crystal; case; functional; remark; solute segregation energy, referenced to a substitutional site in bulk Cu (negative values favour segregation) [eV]
Se-doped Cu Σ5 (310)[001] symmetric tilt grain boundary (fcc); most open Cu substitutional site, solute coverage 1/0.81 nm⁻²; r2SCAN meta-GGA; this method missed its lab check; -0.66